First-principles data

hydroxylated m-HfO2(-111) surface with terminal OH, bridging OH and H2O coverages of 2.3, 2.3 and 2.3 nm⁻², surface O atom (bonded to Hf, and to Si of the adsorbate; accepting an H bond from O; 0.3 Å below the adsorbate-free surface's top heavy atom) beside the adsorbed product of the step O-H* + SiH(NMe2)3 → O-SiH(NMe2)2* + HNMe2, at a coverage of 0.76/nm² / r2SCAN on r2SCAN+rVV10 geometries (remark: the product may have lower forms) / ground-state q_Bader(O) -1.51 e / Bader charge of O with the core hole (hole charge included) -0.88 e
α-aluminum oxide, Ga–Cu defect pair (Ga_{Al}–Cu_{i}), charge +1, atom: O with 3 Al at 1.85 to 1.98 Å and 1 Ga at 1.87 Å, 1.9 Å from the defect / r²SCAN / O Bader charge q (ground state) -1.56 e / defect-induced change in the Bader charge on oxygen 0.12 e
bare β-Ga2O3(010), surface O atom (bonded to Ga, and to W of the adsorbate; 0.7 Å above the adsorbate-free surface's top heavy atom) beside reacted WF6 (split into F5W (on Ga and O) and F (on Ga)), coverage 0.73 per nm² / r2SCAN on r2SCAN+rVV10 geometries (remark: the surface is metastable, as it has a lower form; other products may be lower) / ground-state q_Bader(O) -1.04 e / Bader charge of O with the core hole (hole charge included) -0.66 e
hydroxylated monoclinic ZrO2(-111), with 4.5 bridging OH per nm², O atom (in C12H10Co2O6; bonded to C; one of 5 alike) of reacted dicobalt hexacarbonyl tert-butylacetylene (rearranged), coverage 0.75 per nm² / r2SCAN on r2SCAN+rVV10 geometries (remark: other products may be lower; less sure, as electrons probably drifted into a level that the hole pulls down) / Bader charge of O with the core hole (hole charge included) -0.71 e / Bader electrons gained by the adsorbate upon core-hole creation (overestimates the charge transfer) 0.12
α-cristobalite SiO2(101) with 4.9 single silanols per nm², surface O atom (bonded to Si, and to Fe of the adsorbate; 0.3 Å below the adsorbate-free surface's top heavy atom) beside the adsorbed product of the step O-H* + Fe(iPr-amd)2 → O-Fe(iPr-amd)* + HiPr-amd (iPr-amd = N,N'-diisopropylacetamidinato), coverage 0.61 per nm² / r2SCAN on r2SCAN+rVV10 geometries (remark: the product may have lower forms) / ground-state q_Bader(O) -1.49 e / Bader charge of O with the core hole (hole charge included) -0.85 e
ordered Hf0.5Zr0.5O2 [Pc, no. 7], F–La defect pair (F_{O}–La_{Hf}), polar orthorhombic phase, Hf and Zr in alternate (001) planes, charge 0, on the O site with 2 Hf at 2.04 to 2.13 Å and 1 Zr at 2.17 Å, atom: O with 1 Zr at 2.03 Å, 1 Hf at 2.06 Å and 1 La at 2.21 Å, 2.2 Å from the defect / r²SCAN / O Bader charge q (ground state) -1.31 e / defect-induced change in the Bader charge on oxygen 0.01 e